DFT results

| Crystal | Space group | Functional | Computed energy band gap [eV] |
|---|---|---|---|
| trimagnesium diborate | No. 167 | DD-r2SCANH | 8.2 |